Computed values

Co2NbTi (P4/mmm)
functional: WC
magnetic moment per atom: 0.63 μ_B/atom